We ran rev-vdW-DF2 on adsorbed SiH$_3$SiH$_2$SiH$_2$ on the mixed Ru/Si-terminated (110) surface of CsCl-type RuSi with a precoverage of 14.4 Si atoms per nm² (0.97 nm² surface supercell) (remark: the surface itself rearranges) and found that its shortest Si_ads–Si_surf distance is 2.36 Å, its d(Si–H) in the adsorbate is 1.50 Å and its d_Si–Si of the adsorbed species is 2.35 Å.